{"compound": "orthorhombic MoV2Sr3Ge3", "space_group": "Pmmn", "method": "DFT-r2SCAN", "density ρ [g/cc]": 5.05, "energy relative to the most stable decomposition products [meV per atom]": 173, "atomization energy per atom [eV atom⁻¹]": 3.92}
{"compound": "rhombohedral MnV3", "space_group": "R-3m", "method": "DFT-r2SCAN", "formation energy [eV atom⁻¹]": -0.07}
{"compound": "Ti4V7Al", "space_group": "P-3m1", "method": "DFT-r2SCAN", "formation energy [eV atom⁻¹]": -0.14}
{"compound": "rhombohedral CrMgN2", "space_group": "R-3m", "method": "the relaxation of a second structure type (r2SCAN)", "ΔE_g (DFT) on going to the chalcopyrite phase [eV]": 0.00, "relative volume change on going to the chalcopyrite phase [%]": 26.8}
{"compound": "Ga3AlO3", "space_group": "C2/m", "method": "DFT-r2SCAN", "formation energy [eV atom⁻¹]": -1.87}
{"compound": "monoclinic Fe14O19(OH)4·2H2O", "space_group": "C2", "method": "r2SCAN+U+rVV10", "theoretical E_g [eV]": 2.35}
{"compound": "orthorhombic ordered LuFe2Ge0.5Si0.5C", "space_group": "Pmma", "method": "PBEsol+DMFT at 600 K with a fixed double counting", "relative DMFT spectral weight of the magnetic ions at the poorer gap edge (taken as 0 for no gap or a gap set by a wide band) [%]": 0.00}
{"compound": "Ti5VCrBi", "space_group": "R3m", "method": "DFT-r2SCAN", "density ρ [g/cc]": 6.71, "energy relative to the most stable decomposition products [meV per atom]": 97, "atomization energy per atom [eV atom⁻¹]": 4.24, "DOS at E_F [per eV per atom]": 0.65}